Computed values

amorphous Si0.5Y0.5O1.5N0.17 on 4H-SiC by r²SCAN with hybrid band edges (remark: a learned potential made the glass) -> VBO (4H-SiC − Si0.5Y0.5O1.5N0.17) 1.76 eV